Compound  Symmetry  System  Functional  Theoretical band gap [eV]  experiment
α-SnSe  Pnma  +1.6% uniaxial strain along [100], other dimensions held  evGW@r2SCAN  1.1  unstrained SnSe (B29, Pnma): band gap = 0.88 eV